tetragonal TaMn₄Al₈ [I4/mmm] / BLYP / volume 14.5 Å³/atom
orthorhombic SnNiSbF₇ [Cmcm] / PBE+U / magnetic moment 0.19 μB/atom
WMoO5 [Amm2], +2.4% biaxial strain in the (001) plane / SevenNet-0 (machine-learned potential) / volume 14.7 Å³/atom
trigonal ordered Mg₀.₅Zn₀.₅O [P3m1] / MACE-MPA-0 (machine-learned potential) / shear modulus (Hill average) 43.37 GPa / Young's modulus (Hill average) 116.7 GPa / energy relative to the Pmc21 structure 4.60 meV/atom
orthorhombic Li₂NiCuO₄ [Imma] / GGA-PBEsol / volume 8.6 Å³/atom
orthorhombic Mg₂ZnO₃ [Pmmm] / GGA-PBEsol / longest distance from O to its first shell of neighbours 2.134 Å
monoclinic ordered Zr₀.₅Ti₀.₅O₂ [P2/c], (010)-plane biaxial strain: +2% / rigid-ion Morse (force field) / volume 13.1 Å³/atom
TaMoS4 [P-6m2], +2.4% biaxial strain in the (0001) plane, other dimensions held / vdW-DF-cx / density of states within about 0.2 eV of the Fermi level 0.405 states/eV per atom
orthorhombic ordered Hf₀.₇₅Zr₀.₂₅O₂ [Cmmm] / GGA-PBE (remark: doubtful: it includes the strain energy of another functional's geometry) / formation energy -3.49 eV/atom
BAlP2 [R3m] / HSE06@PBE / calculated band gap 1.30 eV
tetragonal ordered Ga₀.₅Al₀.₅N [P4/mmm], lattice fixed to that of ScAlN₂ / GGA-PBEsol / mean distance to the nearest neighbour 2.145 Å / mean distance from the Ga site to its 6 nearest neighbours 2.148 Å
orthorhombic Pt₃Cu [Pmmm], uniaxially strained by -2.4% along [001] / GGA-PBE / calculated band gap 0.00 eV